According to DFT-LDA, PtCoIr₂ (space group P4mm) has an average DOS within approximately ±0.2 eV of the Fermi level of 1.151 states/eV per atom, an average Fermi velocity of 3.827 10⁵ m/s, a spin polarization around the Fermi energy of -15.10 % and a largest single-site spin moment (m_max) of 1.224 Bohr magnetons.
At the DFT-LDA level, Re incorporated on the Ta sublattice in C40 tantalum disilicide (site fraction 1/18) shows an average DOS within approximately ±0.4 eV of the Fermi level of 0.293 states/eV per atom.
According to DFT (PBEsol), Al₃CoRu₂ (space group I4/mmm) has an average DOS within approximately ±0.4 eV of the Fermi level of 0.714 states/eV per atom, a Hill shear modulus of 118.4 GPa, a modulus of elasticity (Hill average) of 298.9 GPa, an elastic constant C11 of 377.1 GPa, an elastic constant C12 of 106.8 GPa and an elastic constant C13 of 142.8 GPa.
According to DFT (r2SCAN), W incorporated on the In sublattice (site 1 of 2) in bixbyite indium sesquioxide (space group Ia3̄) (site fraction 1/16) (remark: doubtful: the moment doesn't fit the electron count, so bands are partly filled on this k-mesh) has a total spin magnetic moment of the cell of 2.037 Bohr magnetons and a largest single-site spin moment (m_max) of 1.091 Bohr magnetons.
At the HISS level, As incorporated on the Cu sublattice in copper(II) oxide (CuO) (space group P4₂/mmc) (site fraction 1/16) (remark: doubtful: the cells may differ in a second way, such as a distortion that only some of them made, so their differences needn't come from the stated change) shows an average DOS within approximately ±0.4 eV of the Fermi level of 0.287 states/eV per atom.
At the HISS level, a sheet of YPSe4 (space group P-1) (2 layers) shows an IP of 6.78 eV.
According to mBJ, Li5AgO4 (space group C2/m) has a lowest photon energy hν with α ≥ 10 μm⁻¹ of 2.968 eV, a reflectance at 589 nm of 13.39 %, a refractive index at a wavelength of 589 nm of 2.154, an extinction coefficient at 589 nm of 0.000, a refractive index at a wavelength of 193 nm of 1.438 and an extinction coefficient at 193 nm of 0.055.
According to HISS, the (110) surface of Pd5Ag (space group P4/mmm) (11.7 Å film) has a computed band-gap energy of 0.00 eV.
At the DFT (PBEsol) level, RhIr₂Fe (space group Pmm2) (remark: not the ground state) shows a net spin moment of 0.56 μB per atom.
According to DFT (PBEsol), Li3Ge (space group Immm) (remark: doubtful) has an average volume per atom of 14.9 Å3/atom.
According to DFT (r2SCAN), As incorporated on the Te sublattice (site 5 of 6) in Zn₅MgTe₆ (space group P3m1) (site fraction 1/18) has a substitutional energy of 1.43 eV.
At the PET-OMat-S (machine-learned potential) level, the (112̄0) surface of In₂NiPt₃La₂ (space group P3m1) (9.1 Å thick film) shows a surface formation energy of 0.92 J/m2.
At the HISS level, the (110) surface of GaCuPdIr (space group F4̄3m) (6.3 Å thick film) shows an electron work function of 5.06 eV.
According to DFT (r2SCAN), a neutral native Y interstitial in Ga₂Mn₂YC (space group P4/mmm) (24-atom supercell) has a maximum host-atom displacement of 1.126 Å.
At the DFT (r2SCAN) level, N incorporated on the O sublattice (site 3 of 4) in TiSi₃O₈ (space group P3) (site fraction 1/24) shows a cell length a of 5.200 Å, a unit cell dimension c of 8.927 Å, an avg. dopant–NN distance (2 neighbors) of 1.795 Å and a relative change in mean atomic volume of 0.574 %.
At the DFT (r2SCAN) level, the (110) surface of Mo₉W (space group P4/mmm) (4.4 Å thick film) shows a surface formation energy of 2.94 J/m2.
At the r2SCAN+SOC level, Hg incorporated on the Al sublattice in AlPdPt₂ (space group P4/mbm) (site fraction 1/8) shows a substitutional energy of 2.72 eV.
According to HSE06+D3(BJ), vanadium incorporated on the Ta sublattice (site 1 of 3) in tantalum diselenide (TaSe₂) (space group P6̄m2) (site fraction 1/12) (remark: doubtful: it includes the strain energy of another functional's geometry) has a substitutional energy of -0.60 eV.
According to hybrid DFT (HSE06), Cd5ZnS6 (space group P31m) has a computed widest DOS gap near the Fermi level EF of 2.319 eV and a computed E_gap (HOMO-LUMO) of 2.319 eV.
According to HSE06+D3, As₄O₂SeS₃ (space group Cm) (remark: doubtful: the cell and its end members may not have kept one structure) has a formation energy referenced to the C2/m phases of As₂OS₂ and As₂OSe₂ of 5.039 meV/atom.
At the EAM (force field) level, MoTa₂ (space group P4/nmm) shows a bulk modulus of 212 GPa.
According to optPBE-vdW, the (112̄0) surface of ScYAsTe (space group R3m) (8.0 Å thick film) has an average DOS within approximately ±0.2 eV of the Fermi level of 0.541 states/eV per atom.
According to DFT (r2SCAN), La₄Mg₃Ge (space group P4/mmm) has a cell length a of 3.996 Å and a unit cell dimension c of 15.12 Å.
At the DFT (PBEsol) level, Mn incorporated on the Ti sublattice in Heusler AlCo₂Ti (site fraction 1/8) shows an average DOS within approximately ±0.4 eV of the Fermi level of 0.539 states/eV per atom, a spin polarization around the Fermi energy of 44.14 %, a total spin magnetic moment of the cell of 10.9 Bohr magnetons and a largest single-site spin moment (m_max) of 2.898 Bohr magnetons.
According to DFT (r2SCAN), Sb incorporated on the Te sublattice in TiCu₂Rb₂Te₄ (space group C222) (site fraction 1/16) has a total spin magnetic moment of the cell of 1 Bohr magnetons and a largest single-site spin moment (m_max) of 0.210 Bohr magnetons.
According to rev-vdW-DF2, a neutral Se vacancy (next to 3 Cd and 1 Zn) in Cd3ZnSSe3 (space group Amm2) (32-atom cell, from the pure elements) (remark: doubtful: it includes the strain energy of another functional's geometry) has a ΔEf of 2.21 eV.
At the HISS+SOC level, HfSn2GeO8 (space group Cmmm) shows a computed band-gap energy of 4.82 eV.
According to DFT (r2SCAN), Fe incorporated on the Ga sublattice (site 3 of 5) in Ga₇BAs₄Sb₄ (space group Amm2) (site fraction 1/14) has a cell length a of 4.069 Å, a unit cell dimension b of 8.162 Å, a unit cell dimension c of 23.30 Å, an avg. dopant–NN distance (4 neighbors) of 2.466 Å and a relative change in mean atomic volume of -0.460 %.
According to DFT (PBEsol), TaW6 (space group R-3) has an E_f of -0.05 eV per atom.
According to r2SCAN-L, Bi incorporated on the Cu sublattice in infinite-layer CuSrO₂ (site fraction 1/8) (remark: doubtful: the average over energy may be far from the value at the Fermi level itself, and can even change the other way) has an average DOS within approximately ±0.4 eV of the Fermi level of 0.171 states/eV per atom.
At the DFT (r2SCAN) level, the (110) surface of HgAg₂GeS₂Se₂ (space group Fmm2) (14.4 Å thick film) shows a surface formation energy of 0.44 J/m2.
At the DFT (r2SCAN) level, Ga₃PdMg₂ (space group P6₃/mmc) shows a cell length a of 5.234 Å and a unit cell dimension c of 8.484 Å.